DFT results

When Pt₄Ni₂Si₃ (Amm2, #38) is calculated with PET-OMat-S (machine-learned potential), the shear modulus (Hill average) is 53.86 GPa, the Young's modulus (Hill average) is 147.8 GPa and the highest zone-centre vibration of the computed cell is 403.3 cm⁻¹.

When Mn₄Co₃IrSi₄ (Pm, #6) is calculated with PET-OMat-S (machine-learned potential), the shear modulus (Hill average) is 80.72 GPa, the Young's modulus (Hill average) is 206.9 GPa, the highest zone-centre vibration of the computed cell is 436.6 cm⁻¹, the energy of mixing from MnCoSi and MnIrSi in the Pnma structure is 9.758 meV/atom, the Poisson's ratio (Hill average) is 0.282 and the longitudinal speed of sound in a polycrystal is 5.842 km/s.